First-principles data

## La4Sb3Bi (I4/mmm)
DFT (PBEsol) results
theoretical band gap: 0.00 eV